With r2SCAN meta-GGA, we obtain for In2Ga3P4Sb (R3m) a formation energy from the elements of -0.3 eV/atom.

With r2SCAN meta-GGA, we obtain for Ag3SbTe4 (C2/m) a formation energy from the elements of -0.1 eV/atom.

Calculations on Cu2AgZn (P4/mmm) with r2SCAN meta-GGA yield a formation energy from the elements of 0.0 eV/atom.

Calculations on HfNbTa2C4 (P2/m) with HSE06 hybrid DFT (remark: doubtful: it includes the strain energy of another functional's geometry) yield a formation energy from the elements of -0.8 eV/atom.

With GGA-PBEsol, we obtain for ScPd2Mg2 (P-3m1) a formation energy from the elements of -0.6 eV/atom.

Calculations on Mn2Bi (P4/nmm) with r2SCAN meta-GGA (remark: not the ground state; doubtful) yield a formation energy from the elements of 0.1 eV/atom.

With AM05, we obtain for PdPbF6 (R-3) (remark: doubtful: it includes the strain energy of another functional's geometry) a formation energy from the elements of -1.7 eV/atom.

With GGA-PBEsol, we obtain for CrGaV2O8 (C2/m) a formation energy from the elements of -2.2 eV/atom.